According to PBEsol on HSE06 geometries, an O vacancy with added Cl (charge +1; 2.5 Å into the amorphous InGaZnO4 from the interface; nearest its centre are Cl at 0.0 Å, Zn at 2.4 Å and Ga at 2.7 Å) in a stack of all-amorphous SiO<sub>2</sub>-on-InGaZnO<sub>4</sub> stack (remark: atoms' shifts narrowly missed their lab check; one small model of the interface; includes a wider rearrangement of the stack) has a defect-induced initial-state Zn 2p core-level shift for one atom 2.4 Å from the defect center of 0.66 eV, a defect-induced initial-state Ga 2p core-level shift for one atom 2.7 Å from the defect center of 0.51 eV, a defect-induced initial-state In 3d core-level shift for one atom 2.7 Å from the defect center of 0.16 eV, a defect-induced initial-state In 3d core-level shift for one atom 2.8 Å from the defect center of 0.37 eV, a defect-induced initial-state O 1s core-level shift for one atom 2.9 Å from the defect center of 0.15 eV and an initial-state O 1s BE shift due to the defect for the atom with the lower of 2 distinct values 3.0 Å from its center of 0.24 eV.